At the PBEsol level, alpha-Ti (space group P63/mmc) (remark: doubtful) shows a mean NN distance of 2.838 Å and a unit-cell parameter a of 2.899 Å. In experiments on it, a = 2.95, c = 4.686 Å.

According to mBJ, lanthanum yttrium oxide (space group C2/m) (ε_biax = -1% in the (001) plane) has a m_e* of 3.01 m₀.